Computed values

formula & space group & system & functional & remark & ΔE_sub [eV] \\
\hline
tetragonal Al2CuAgTe4 & I-4 & substitutional phosphorus impurity at the tellurium site (P_Te), 1 in 16 & SOGGA & doubtful: it includes the strain energy of another functional's geometry & 0.64 \\
tetragonal Ga2ZnMn & P4/mmm & substitutional mercury impurity at the zinc site (Hg_Zn), 1 in 8 & PET-OMat-S (machine-learned potential) & - & 0.96 \\
cubic CoKRb2H6 & Fm-3m & substitutional strontium impurity at the rubidium site (Sr_Rb), 1 in 8 & r²SCAN & - & 0.12 \\
Nb2Pd & P4/nmm & V substituting for Nb (next to 13 Nb and 1 Pd), 1 in 16 & PBEsol & - & 0.25 \\
trigonal Zr3HfSb2As2 & P3m1 & substitutional germanium impurity at the arsenic site (Ge_As) (next to 6 Zr), 1 in 8 & LDA & doubtful: it includes the strain energy of another functional's geometry & 0.88 \\
hexagonal VS & P-6m2 & substitutional indium impurity at the vanadium site (In_V), 1 in 18 & HSE06 & doubtful: the cell isn't fully relaxed & 4.67 \\
β-TaNO & P21/c & substitutional zirconium impurity at the tantalum site (Zr_Ta), 1 in 8 & r²SCAN & - & 0.57 \\
cubic Mn & Fm-3m & substitutional chromium atom (Cr_Mn), 1 in 27 & r²SCAN & - & 0.57 \\